Compound  Space group  Case  Functional  Remark  Result  observed
CuAuSn  I4/mmm, no. 139  substitutional gallium on the gold site, 1/10 substitution  vdW-DF-cx  -  density of states within about 0.4 eV of the Fermi energy 0.313 states/eV per atom  -
Ti3Ni2Pt2Bi4  C2, no. 5  -  HSE06  -  crystal density 10.74 g/cm3; average nearest-neighbor distance ⟨dNN⟩ 2.573 Å; a-axis lattice constant 13.47 Å; lattice parameter b 6.172 Å; c-axis length 6.179 Å; β (conventional cell) 116.5 degrees  -
Rb4ZnP2  R-3m, no. 166  -  B3LYP  -  calculated band gap 1.86 eV  -
cubic hafnium pyrovanadate  Pa-3, no. 205  substitutional germanium on the oxygen site (next to 2 V), 1/28 substitution  PBEsol  -  total magnetic moment per cell 2 μ_B  -
CsLiCdO2  P-1, no. 2  (0 1 0) slab, 5.6 Å thick  HSEsol  doubtful: it includes the strain energy of another functional's geometry  surface energy 0.54 J m-2  -
FrCrSe2  R3m, no. 160  (11-20) slab, 7.7 Å thick  rMGGAC  doubtful  maximum spin magnetic moment on a single atom 3.109 μ_B  -
HfS3  P21/m  Lu substituting for Hf, 1 in 8  rVV10  doubtful  total magnetic moment per cell 0.219 μ_B; maximum spin magnetic moment on a single atom 0.019 μ_B  -
MnFeSi  P-62m, no. 189  (10-10) slab, 10.9 Å thick  HSEsol  -  density of states within about 0.2 eV of the Fermi energy 0.276 states/eV per atom; spin polarization P close to the Fermi level -30.70 %; maximum spin magnetic moment on a single atom 3.822 μ_B  -
Mg2HgZnSe2S2  C2, no. 5  -  r²SCAN  -  incompressibility 58 GPa  -
PbSnS2  P21/c, no. 14  -  DSH  -  calculated largest energy gap near the Fermi level 1.537 eV; calculated E_LUMO − E_HOMO 1.537 eV  PbSnS2 (Pnma): optical gap = 1.05 eV
SnGe13  P1, no. 1  neutral germanium vacancy (site 2 of 13), simulation box of 28 atoms  HSE06  -  density of states within about 0.4 eV of the Fermi energy 0.152 states/eV per atom  -
Ti4NbCN4  R3m  neutral Nb vacancy, 40-atom cell, from the pure elements  optPBE-vdW  doubtful: it includes the strain energy of another functional's geometry  defect formation enthalpy ΔHf 1.19 eV  -
MgLaAg  P-62m  Pd substituting for Ag (6-fold site), 1 in 9  r²SCAN  -  density of states within about 0.4 eV of the Fermi energy 0.903 states/eV per atom  -
Ti2NAs  R3m, no. 160  (11-20) slab, 4.7 Å thick  LDA  -  E_vac − EF 4.23 eV  -
Zr6SnBi2  P-62m, no. 189  (10-10) slab, 13.3 Å thick  HSE06  -  E_vac − EF 3.58 eV  -
RhPt2ZnO6  Cmmm  Au substituting for Pt, 1 in 6  PBEsol  doubtful: two programs disagree under PBEsol  substitution energy 1.87 eV  -
HfZr3CN3  P4mm, no. 99  (1 1 0) slab, 9.1 Å thick  HSE06  -  E_vac − EF 2.20 eV  -
CuSe2Cl  P21/c, no. 14  -  HSE06+D3(BJ)  doubtful  harmonic mean of the directional hole effective masses 1.066 m0  -
Al4Ga4SeSTe10  P1  -  LDA  doubtful: it includes the strain energy of another functional's geometry  energy relative to the composition-weighted average of Al2Ga2STe5 and Al2Ga2SeTe5 in their Cm forms -0.103 meV/atom  -
Y2GaSnGe  P21/m, no. 11  neutral yttrium vacancy, simulation box of 30 atoms  HISS  -  density of states within about 0.4 eV of the Fermi energy 0.422 states/eV per atom  -
SrCa3Cu2Sb2  P-4m2, no. 115  -  LDA  -  E_form -0.56 eV atom⁻¹  -
Ti4CrGa3  I4/mmm  (100) surface, 4.3 Å film  r²SCAN  -  density of states within about 0.2 eV of the Fermi energy 1.147 states/eV per atom  -
MnGa  R-3m, no. 166  substitutional mercury on the gallium site (site 2 of 3), 1/13 substitution  r²SCAN  -  a-axis lattice constant 12.80 Å; c-axis length 8.023 Å; average nearest-neighbor distance at the 13-coordinate dopant site 2.915 Å; change in average atomic volume 3.079 %  -
Ba2SiTe4  P21/m, no. 11  substitutional strontium on the barium site (site 2 of 2), 1/8 substitution  HSE06  -  substitution energy 0.57 eV  -